Formula & Space group & Case & Functional & Remark & Result \\
\hline
Tl substituting for Au at the Σ9 (221)[1-10] symmetric tilt grain boundary in fcc Au & - & one Tl atom per 0.51 nm² of GB area, tension normal to the GB at 0 K, lateral lattice parameters fixed, 76-site bicrystal, minimum width 5.8 Å, GB spacing 13 Å & DFT (PBEsol) & not checked against measurements; usually a few % past an instability & ideal tensile strength (the highest normal stress) 10.9 GPa \\
RuSi & Pm-3m & in tension along [221], other stresses relaxed & DFT (PBEsol) & the same calculation in r2SCAN missed its lab check; in r2SCAN an instability sets in before the peak & ideal tensile strength (first peak of the true stress) 23.3 GPa \\
W & Im-3m & ordered substitutional alloy with S occupying 1/16 of the W sites, charge-neutral W15S cell with P4mm symmetry, under [100] uniaxial tensile stress, remaining stresses zero & RPBE & not checked against measurements; the cell distorts with no load, and only one orientation of that was followed; earlier instabilities weren't tested & ideal tensile strength (first peak of the true stress) 20.1 GPa; engineering tensile strain at the peak stress 11 %; change in the ideal tensile strength from the pure host's -26.7 % \\
interstitial O at the Σ5 (310)[001] symmetric tilt grain boundary in bcc Mo & - & one O atom per 0.31 nm² of boundary, pulled along its normal at 0 K with the lateral lattice held, 52-site bicrystal 5.2 Å across at its narrowest with boundaries 13 Å apart & DFT (r2SCAN) & not checked against measurements; a rearranged structure's, as it gave way in part first, so it may depend much on the loading steps; usually a few % past an instability & ideal tensile strength (the highest normal stress) 25.6 GPa \\
Pd2Si & P-62m & Fe2P structure, under uniaxial tensile stress along [0001] & DFT (r2SCAN) & this method missed its lab check; in r2SCAN an instability sets in before the peak & ideal tensile strength (first peak of the true stress) 23.7 GPa; ratio of the ideal strength to the Young's modulus 0.338 \\
TiN & Fm-3m & ordered substitutional alloy with Cr occupying 1/8 of the Ti sites, neutral Ti7CrN8 cell of symmetry Fm-3m, in tension along [100], other stresses relaxed & DFT (PBEsol) & not checked against measurements; earlier instabilities weren't tested; the pure host has one before its peak & ideal tensile strength (first peak of the true stress) 30.3 GPa; engineering tensile strain at the peak stress 17.5 %; change in the ideal tensile strength from the pure host's -14.6 % \\
MgF2 & P4_2/mnm & rutile structure, uniaxial tensile stress along [110] & DFT (PBEsol) & the same calculation in r2SCAN missed its lab check; in r2SCAN an instability sets in before the peak & ideal tensile strength (first peak of the true stress) 13.6 GPa \\
Cu & Fm-3m & ordered substitutional alloy with Nb occupying 1/16 of the Cu sites, Cu15Nb, no net charge, symmetry Im-3m, stretched along [110], other stresses zero & DFT (PBEsol) & not checked against measurements; earlier instabilities weren't tested & ideal tensile strength (first peak of the true stress) 4.42 GPa; engineering tensile strain at the peak stress 6.8 %; change in the ideal tensile strength from the pure host's -22.1 % \\
GaN & P6_3mc & ordered substitutional alloy with B occupying 1/8 of the Ga sites, hexagonal wurtzite, P3m1-symmetric Ga7BN8 cell with no net charge, stretched along [0001], free of lateral and shear stress & DFT (PBEsol) & not checked against measurements; earlier instabilities weren't tested & ideal tensile strength (first peak of the true stress) 28.1 GPa; engineering tensile strain at the peak stress 9.4 %; change in the ideal tensile strength from the pure host's -16.3 % \\
Ru & Fm-3m & under a constant hydrostatic pressure of 8 GPa, in tension along [111], other stresses relaxed, stress and strain counted from the hydrostatic state & DFT (r2SCAN) & not checked against measurements; in r2SCAN an instability sets in before the peak & ideal tensile strength (first peak of the true stress) 58.8 GPa; engineering tensile strain at the peak stress 20 % \\
ZnO & P63mc & wurtzite structure, under a constant hydrostatic tension of 2 GPa, in tension along [0001], other stresses relaxed, stress and strain counted from the hydrostatic state & DFT (PBEsol) & not checked against measurements & ideal tensile strength (first peak of the true stress) 23.8 GPa; engineering tensile strain at the peak stress 15 % \\
InP & P6_3mc & wurtzite, uniaxial tension along [0001], all other stress components relaxed & DFT (r2SCAN) & this method missed its lab check & ideal tensile strength (first peak of the true stress) 12.6 GPa; ratio of the ideal strength to the Young's modulus 0.105 \\